Calculated properties

formula & space group & case & theory & remark & vacuum work function [eV] & observed \\
\hline
AlB2-type CrB2 & P6/mmm & (10-11) surface, 7.7 Å film & DFT (r2SCAN) & doubtful & 4.98 & CrB2 (P6/mmm): work function = 3.1 eV (thermionic emission) \\
Cu5Mg & C2/m & (100) surface, 11.6 Å film & MS0 & - & 4.27 & - \\
GaAuCa & Imm2 & (100) surface, 4.5 Å film & DFT (r2SCAN) & - & 3.48 & - \\
InBa4O & I4_1/a & (001) surface, 18.0 Å film & vdW-DF & - & 0.40 & - \\
Y6PtZn5 & Cmmm & (010) surface, 14.9 Å film & r²SCAN+SOC & - & 3.58 & - \\
Ga2Mg4Sr & Cmmm & (100) surface, 11.3 Å film & hybrid DFT (HSE06) & - & 3.72 & - \\
CuHfSi2 & P4/nmm & (100) surface, 5.5 Å film & DFT (r2SCAN) & - & 4.42 & - \\
In2Te & C2/m & (100) surface, 12.5 Å film & mBEEF & - & 4.19 & - \\
YRuO4 & P21/c & (001) surface, 3.6 Å film & optB88-vdW & - & 4.78 & - \\
VB3 & R-3m & (11-20) surface, 4.4 Å film & DFT (r2SCAN) & - & 4.85 & - \\
CuHf2Ge & P2_1/m & (010) surface, 7.5 Å film & DFT (r2SCAN) & - & 3.65 & - \\
Hf2CSe & P6_3/mmc & (11-20) surface, 5.1 Å film & hybrid DFT (HSE06) & - & 3.66 & - \\
NbTiC2 & P4/mmm & (110) surface, 8.8 Å film & DFT (r2SCAN) & - & 3.83 & - \\
Au6Ca2Sb & P-3m1 & (10-10) surface, 11.0 Å film & DFT (PBEsol) & - & 3.90 & - \\
Al2PtBa & Cmcm & (001) surface, 3.7 Å film & DFT (PBEsol) & - & 3.32 & - \\
In5As2Sb3 & R-3m & (11-20) surface, 4.1 Å film & DFT-LDA & - & 4.58 & - \\